Computed values

Formula  Space group  Functional  Remark  Energy of mixing from InGa3Sb4 and InGa3As4 in the Pm structure [meV/atom]
ordered In₀.₂₅Ga₀.₇₅Sb₀.₅As₀.₅  No. 6  PBEsol+D3(BJ)  doubtful: it includes the strain energy of another functional's geometry  21.54